Computed values

Within HSE06 hybrid DFT, a Zn-on-Al substitution adjacent to the H interstitial in α-aluminum oxide in R$\bar{3}$c, rhombohedral (charge +2, spin 1, about C1 symmetry, nucleus: H with 1 O at 0.99 Å, part of the defect, 2.93 Å from the atom with the most spin) is found to have a principal ¹H hyperfine value (smallest in size) of -1.51 MHz, a principal ¹H hyperfine value (middle in size) of -3.60 MHz and a principal ¹H hyperfine value (largest in size) of 4.20 MHz.